Q: What does DFT (r2SCAN) give for substitutional Co solute on the Zn site at the (0001) deformation fault (I2) in hexagonal zinc oxide [P63mc] (charge state 0)?
A: The local magnetic moment on Co in the site adjacent to the fault plane is 2.60 μB and the local magnetic moment on Co in the bulk-like region away from the fault is 2.61 μB.

Task: estimate the optB86b-vdW on r2SCAN geometries result for the point defect Co_Nb in cubic niobium [Im-3m].
Answer: local magnetic moment on Co 0.0 μB

Q: What does DFT (r2SCAN) give for vacancy-mediated migration of cobalt in hexagonal titanium [P63/mmc] (substituting for Ti, as a complex with a vacant Ti site)?
A: The Co magnetic moment in the lowest-energy configuration is 1.52 μB, the relaxation volume Ω_rel of the lowest-energy state is -12.5 Å^3 and the nearest cobalt-titanium separation in the lowest-energy state is 2.62 Å.

Task: estimate the optB86b-vdW on r2SCAN geometries result for vacancy-mediated migration of cobalt in tetragonal dititanium nitride [P42/mnm] (substituting for Ti, as a complex with a vacant Ti site).
Answer: μ(Co) at the transition state 0.0 μB

Task: estimate the DFT (r2SCAN) result for Co substituting for Ru at the I1 intrinsic stacking fault on (0001) in hexagonal ruthenium [P63/mmc].
Answer: local magnetic moment on Co in the site adjacent to the fault plane 1.71 μB and local magnetic moment on Co in the bulk-like region away from the fault 1.57 μB

Task: estimate the RPBE on r2SCAN geometries result for Co on Ta's site in Ta2C [P-3m1].
Answer: local magnetic moment on Co 0.0 μB

Q: What does PBEsol on r2SCAN geometries give for Co on Si's site in TaSi2 [P6222]?
A: The local magnetic moment on Co is 0.0 μB.

Task: estimate the DFT (r2SCAN) result for substitutional Co on the Cu site at the maximum of the generalized stacking fault energy (GSFE) curve for 1/6[11-2] slip on the (111) plane in cubic copper [Fm-3m].
Answer: local magnetic moment on Co in the site adjacent to the fault plane 1.84 μB and local magnetic moment on Co in the bulk-like region away from the fault 1.83 μB